chlorinated rutile TiO2(110), with 2.6 terminal Cl and 2.6 bridging Cl per nm², surface Ti atom (bonded to 5 O, and to S of the adsorbate; 2.6 Å below the adsorbate-free surface's top heavy atom) beside intact adsorbed EtSH, surface coverage 0.87 nm⁻²
functional: r2SCAN+rVV10
shortest bond length Ti-O: 1.90 Å
longest bond length Ti-O: 2.00 Å
bond length Ti-S (to the adsorbate): 2.66 Å